crystal; space group; system; expt.; method; remark; result
TiIr4Zn2Ga; P4/mmm, No. 123; substitutional niobium on the titanium site, on 1 of 4 sublattice sites; -; r2SCAN+SOC; doubtful: it includes the strain energy of another functional's geometry; substitutional energy 1.0 eV
CaCl2; P42/mnm, No. 136; (101) surface, 6.9 Å thick film; bulk CaCl2 (Pnnm): band gap 10.5 eV (single crystal, XPS and quantum yield); r2SCAN; -; theoretical min. direct gap 5.788 eV
Heusler NbCo2Ga; -; (110) surface, 6.2 Å thick film; -; r2SCAN; -; theoretical electronic band gap 0.0 eV
Ga3AlBAs5; Imm2; Be substituting for Al, 1 in 5; -; PET-OMat-S (machine-learned potential); -; substitutional energy 0.4 eV
Fr2PoCl4Br2; I4/mmm; neutral Br vacancy, 36-atom cell; -; B1WC; doubtful; theoretical largest E_g near the Fermi energy 1.626 eV
Pt3ZrTeSe7; P3m1, No. 156; substitutional sulfur on the selenium site (site 7 of 7), on 1 of 21 sublattice sites; -; r2SCAN+D3(BJ)+SOC; doubtful: it includes the strain energy of another functional's geometry; substitutional energy -0.1 eV
BaY2O4; Fd-3m, No. 227; substitutional rubidium on the barium site, on 1 of 8 sublattice sites; -; PBEsol; -; substitutional energy 4.6 eV
V2GaC; P63/mmc, No. 194; substitutional aluminum on the gallium site, on 1 of 8 sublattice sites; -; r2SCAN+SOC; -; electronic DOS in a window of about ±0.4 eV centered on the Fermi energy 0.557 states/eV per atom
wurtzite-derived Zn2PN3; -; substitutional selenium on the phosphorus site, on 1 of 6 sublattice sites; -; r2SCAN; -; theoretical energy gap between occupied and unoccupied states 0.832 eV
HfNbN2; Pbcm, No. 57; neutral hafnium vacancy defect, 32 atoms per supercell, pure elements as reference; -; HSE06; doubtful: it includes the strain energy of another functional's geometry; energy of formation 3.9 eV
Ac2O3; P-3m1; -; -; r2SCAN+D3(BJ); -; "theoretical largest E_g near the Fermi energy 4.079 eV; theoretical energy gap between occupied and unoccupied states 4.079 eV"
NbZn2Ga; P4/mmm, No. 123; neutral antisite gallium on the niobium sublattice, 32 atoms per supercell, pure elements as reference; -; rev-vdW-DF2; doubtful: it includes the strain energy of another functional's geometry; energy of formation 2.3 eV
ScHfPd6; P63/mmc; neutral Pd vacancy (site 1 of 2), 32-atom cell, from the pure elements; -; HSE06; doubtful: it includes the strain energy of another functional's geometry; energy of formation 2.1 eV
PdAuSnSb; P3m1, No. 156; (11-20) surface, 8.4 Å thick film; -; r2SCAN; -; electronic DOS in a window of about ±0.2 eV centered on the Fermi energy 0.404 states/eV per atom
Ru2Co2NiSi10; C2/m, No. 12; -; -; PBEsol; without LO-TO splitting; highest-frequency Γ mode without LO–TO splitting 437 cm^-1
TeSe2; R-3m, No. 166; 2D slab, layer count 5; -; r2SCAN+D3(BJ); -; EA 5.3 eV
β-Al2TiO5; Cmcm, No. 63; substitutional cadmium on the aluminum site, on 1 of 12 sublattice sites; -; MACE-MPA-0 (machine-learned potential); -; substitutional energy 6.6 eV
perovskite YScO3; -; substitutional iron on the scandium site, dopant: Fe, 25%; YScO3 (phase not stated): band gap 5.8 eV (film, co-sputtered on Ge); HSEsol; -; "theoretical largest E_g near the Fermi energy 3.615 eV; theoretical energy gap between occupied and unoccupied states 3.615 eV; net spin magnetization integrated over the cell 5 μB; maximum local spin moment 4.145 μB"
rock-salt AmP; -; (001) surface, 16.8 Å thick film; -; PBEsol; -; "average nearest-neighbor distance ⟨d_NN⟩ 2.796 Å; slab thickness between the outermost nuclei 14.02 Å; shortest nearest-neighbor distance 2.784 Å"
V3W3N4; P4mm; neutral N vacancy (site 1 of 4), 40-atom cell; -; r2SCAN; -; "mean outward displacement of first-shell atoms from the defect site -0.010 Å; largest atomic shift in the host crystal 0.149 Å"
FeCo5Pd2; P3m1, No. 156; -; -; r2SCAN; -; atomic volume 12 A^3/atom
Hf5Te8; C2/m; neutral B interstitial, 26-atom cell, Hf-rich; -; r2SCAN+D3(BJ)-ATM+SOC; doubtful: it includes the strain energy of another functional's geometry; energy of formation 2.3 eV
Ba2PtZn3Ga4; P-4m2, No. 115; neutral gallium vacancy defect (site 2 of 3), cell size N_atoms = 30; -; r2SCAN; -; electronic DOS in a window of about ±0.4 eV centered on the Fermi energy 0.450 states/eV per atom
SrCu3O4; Cmmm, No. 65; -; -; r2SCAN; doubtful; net magnetization 0.1 Bohr magnetons per atom